Simulation summary

MoSe₂(0001)/AlInAs₂(112) [zincblende (110)] interface
functional: r²SCAN+rVV10
work of separation: 0.262 J/m2
minimum interfacial distance: 3.47 Å
potential step due to the interface dipole: 0.0239 eV

Li₃As(0001)/Ga₂AsP(100) [zincblende (110)] interface
functional: r²SCAN+rVV10
work of separation: 0.888 J/m2
minimum interfacial distance: 2.39 Å
potential step due to the interface dipole: -1.94 eV

Nb₅Si₃(110)/Zn₃Mo₂O₉(001) interface
functional: r²SCAN+rVV10
remark: this method failed a lab check: work of separation
work of separation: 2.41 J/m2

I4/mmm In(101) on P63/mmc Ho(0001), fit 4
functional: r²SCAN+rVV10
work of separation: 2.38 J/m2
minimum interfacial distance: 3.11 Å
contact potential difference: 0.557 eV

NaAlF₄(010)/ZnO(11-20) interface
functional: r²SCAN+rVV10
work of separation: 0.458 J/m2
minimum interfacial distance: 2.26 Å
potential step due to the interface dipole: -0.999 eV

Pt(111)/WN(10-10) interface, fit 4
functional: r²SCAN+rVV10
work of separation: 2.10 J/m2
minimum interfacial distance: 2.06 Å
contact potential difference: 0.755 eV

Ti₅Al₂C₃(0001)/Ta₂GaC(0001) interface
functional: r²SCAN+rVV10
work of separation: 5.28 J/m2
minimum interfacial distance: 3.00 Å
contact potential difference: -0.301 eV

Mo(100)/TiO₂(100) [P4₂/mnm] interface
functional: r²SCAN+rVV10
remark: this method failed a lab check: work of separation
work of separation: 2.05 J/m2